DFT results

Compound, Symmetry, System, Theory, Remark, ab-plane electron-phonon resistivity at 300 K [μΩ cm], ρph(300 K) along c [μΩ cm], Electron-phonon coupling parameter, Conduction-electron mean free path at 300 K [nm], measured
tetragonal SrMg2Si2, I4/mmm, at the lattice parameters of BaMg2Si2, DFT (r2SCAN), -, 65.16, 50.60, 0.356, 8.395, -
trigonal Ti3MoC2As2, P3m1, -, DFT (r2SCAN), doubtful, 46.82, 44.60, 0.164, 10.20, -
tetragonal NbMoAg2Al4, P-4m2, -, DFT (r2SCAN), -, 53.09, 52.42, 0.725, 3.609, -
Ti2AlC, R3m, -, DFT (PBEsol), -, 9.634, 71.19, 0.160, 14.12, "Ti2AlC (MAX phase): resistivity 36 μΩ cm (300 K, residual resistivity ratio 4.9); Ti2AlC (P63/mmc): resistivity 22.7 μΩ cm (ceramic)"